Calculated properties

zirconium diboride in P6/mmm, migration of the O interstitial, fastest diffusion direction, in the (001) plane, p(H2O) = p(H2) = 1 bar, assuming a dilute solution and no compound formation / r2SCAN + harmonic transition-state theory (remark: not checked against measurements) / base-10 logarithm of the permeability in atoms per meter per second at 100 °C: -43.3 / base-10 logarithm of the permeability in atoms per meter per second at 400 °C: -15.1 / base-10 logarithm of the permeability in atoms per meter per second at 800 °C: -1.9